First-principles data

According to HSE06 on r2SCAN+rVV10 geometries, the non-polar orthorhombic Pbcn polymorph of HfO2 with 3.12 cat.% Sn and uncompensated vacancies on 1.56% of O sites (zero pressure, one Hf31SnO63 SQS) (remark: not checked against measurements) has an energy relative to the polar Pca21 phase of -0.5 meV per formula unit. According to DFT-LDA, tetragonal (P42/nmc) ZrO2 with Yb on 6.25% of the cation sites and compensating vacancies on 1.56% of the O sites (stress-free, one quasi-random Zr30Yb2O63 cell) (remark: the same calculation in r2SCAN+rVV10 missed its lab check) has an energy relative to the polar Pca21 phase of -20.1 meV per formula unit. According to HSE06 on r2SCAN+rVV10 geometries, (In, Ta)-codoped t-Hf0.5Zr0.5O2 (P42/nmc) with dopants on 12.5% and 12.5% of cation sites, respectively (zero pressure, one Hf12Zr12In4Ta4O64 SQS) (remark: the same calculation in r2SCAN+rVV10 missed its lab check) has an energy relative to the polar Pca21 phase of 37.8 meV per formula unit. According to r²SCAN, the P21/c monoclinic phase of Hf0.5Zr0.5O2 with Lu dopants on 12.5% of cation sites and Ta co-dopants on 12.5% (zero pressure, one Hf12Zr12Lu4Ta4O64 SQS) (remark: not checked against measurements) has an energy relative to the polar Pca21 phase of -44.7 meV per formula unit. According to GGA-PBEsol, antipolar Pbca-Hf0.5Zr0.5O2 with 12.5% of the host cations replaced by yttrium and 12.5% by tantalum (zero pressure, one Hf12Zr12Y4Ta4O64 SQS) (remark: not checked against measurements) has an energy relative to the polar Pca21 phase of -11.9 meV per formula unit. According to DFT-LDA, monoclinic (P21/c) HfO2 with Co on 3.12% of the cation sites and compensating vacancies on 1.56% of the O sites (stress-free, one quasi-random Hf31CoO63 cell) (remark: not checked against measurements) has an energy relative to the polar Pca21 phase of -51.7 meV per formula unit. According to r²SCAN, antipolar Pbca-ZrO2 with 6.25% of the host cations replaced by yttrium and 6.25% by niobium (zero pressure, one Zr28Y2Nb2O64 SQS) (remark: not checked against measurements) has an energy relative to the polar Pca21 phase of -8.6 meV per formula unit. At the HSE06 on r2SCAN+rVV10 geometries level, Zr-doped monoclinic HfO2 (P21/c, 25% of cation sites) with the dopants successively filling adjacent cation planes perpendicular to the a axis of the polar phase (relaxed lattice, Hf24Zr8O64 simulation cell) (remark: not checked against measurements) shows an energy relative to the polar Pca21 phase of -67.4 meV per formula unit. According to r²SCAN, the tetragonal polymorph of ZrO2 (P42/nmc) with carbon replacing 3.12% of the host cations (zero pressure, one Zr31CO64 SQS) (remark: the same calculation in r2SCAN+rVV10 missed its lab check) has an energy relative to the polar Pca21 phase of 26.8 meV per formula unit. According to HSE06 on r2SCAN+rVV10 geometries, Fe-substituted m-phase Hf0.5Zr0.5O2 (P21/c) with a Fe cation fraction of 12.5% and a compensating O-vacancy fraction of 3.12% (zero pressure, one Hf14Zr14Fe4O62 SQS) (remark: not checked against measurements) has an energy relative to the polar Pca21 phase of -63.3 meV per formula unit. At the r²SCAN level, Al-doped orthorhombic Pbcn HfO2 with 12.5% of cation sites doped and charge-compensating O vacancies on 3.12% of O sites (zero pressure, one Hf28Al4O62 SQS) (remark: not checked against measurements; a more distorted form of the stress-free polar phase is lower) shows an energy relative to the polar Pca21 phase of -15.2 meV per formula unit. At the r2SCAN+rVV10 level, antipolar o-Hf0.5Zr0.5O2 (Pbca) with 3.12% Co cation substitution compensated by 1.56% vacancies on the O sublattice (zero pressure, one Zr16Hf15CoO63 SQS) (remark: not checked against measurements) shows an energy relative to the polar Pca21 phase of -13.7 meV per formula unit.